Simulation summary

| formula | space group | system | theory | remark | segregation energy (on the site nearest the fault plane, negative if bound) [eV] |
|---|---|---|---|---|---|
| rhodium metal | Fm-3m, #225 | Mn on Rh's site at the top of the slip by 1/6[11-2] on (111) | PBEsol on r2SCAN geometries | not checked against measurements; this method finds another magnetic state | -0.021 |
| GaSb | F-43m | Bi on Sb's site at the coherent twin boundary on (111), a rotation twin, charge 0 | PBEsol on r2SCAN geometries | not checked against measurements | -0.009 |